HoFeAl [Amm2, no. 38] by DFT (PBE) → formation energy from the elements -0.3 eV atom⁻¹
ZrZn3 [Pm-3m] by DFT (LDA) → atomic volume 15 Å³/atom
ordered Hf<sub>0.5</sub>Ti<sub>0.5</sub>O<sub>2</sub> [P-4m2, no. 115] by revPBE (remark: doubtful) → hole effective mass (harmonic mean over directions) 1.270 mₑ
MoSeTe [P-6m2, no. 187] by PET-OMat-S+D3(BJ) (machine-learned potential) → formation energy from the elements -0.5 eV atom⁻¹
Mg<sub>3</sub>CdZn<sub>2</sub>O<sub>6</sub> [Cm, no. 8] by MACE-MPA-0 (machine-learned potential) (remark: without LO-TO splitting) → ω<sub>max</sub>(Γ) 584 1/cm
La<sub>2</sub>ScAlO<sub>6</sub> [P4/mcc, no. 124] by DFT (PBEsol) → electron band mass 0.67 mₑ
ScCoO<sub>3</sub> [R-3c, no. 167] by PET-OMat-S (machine-learned potential) → minimum optical phonon frequency ω<sub>min</sub> at the Γ point (imaginary modes negative) -198.4 1/cm
Pb4SSeTe2 [Pmm2, no. 25], +0.8% biaxial strain in the (001) plane by DFT (PBEsol) → calculated minimum vertical band gap 0.292 eV
HfNiGe<sub>2</sub> [Pmc2<sub>1</sub>, no. 26], +0.5% biaxial strain in the (001) plane by DFT (PBE) → mean density of states in a window of roughly ±0.2 eV centred on E<sub>F</sub> 0.557 states/eV per atom, energy relative to the unstrained structure 0.441 meV/atom, mean in-plane stress (negative in compression) 0.799 GPa
Sr<sub>2</sub>ZrRuO<sub>6</sub> [P4/mmm, no. 123] by DFT (PBEsol) → formation energy from the elements -2.6 eV atom⁻¹
full-Heusler LiPd<sub>2</sub>Ge by DFT (PBEsol) → lattice constant a 5.997 angstrom, theoretical density 9.004 g/cc, mean NN distance 2.597 angstrom; vs experiment: a = 6.01 Å (Heusler (L2_1A type), X-ray diffraction)
ordered Zr<sub>0.2</sub>Ti<sub>0.8</sub>N [I4/m, no. 87], -4.5% uniaxial strain along [100] by DFT (PBEsol) → mean density of states in a window of roughly ±0.2 eV centred on E<sub>F</sub> 0.400 states/eV per atom, energy relative to the unstrained structure 35.12 meV/atom, uniaxial stress σ (positive in tension) -26.39 GPa
SnSi3C4 [P-43m], at 12 GPa by DFT (PBEsol) → atomic volume 11 Å³/atom
defect chalcopyrite HgGa<sub>2</sub>Se<sub>4</sub> by HSE06@PBE → calculated minimum vertical band gap 1.790 eV; vs experiment: smallest direct gap 1.95 eV (thiogallate, 300 K, optical)
Ga3PAs2 [Cc], +1.5% biaxial strain in the (010) plane by DFT (PBEsol) → hole effective mass (harmonic mean over directions) 0.104 mₑ, energy relative to the unstrained structure 4.585 meV/atom, mean in-plane stress (negative in compression) 2.339 GPa
RuFe<sub>2</sub>Pd [P4/mmm, no. 123] by DFT (PBE) (remark: not the ground state) → magnetic moment per atom 1.9 μB/atom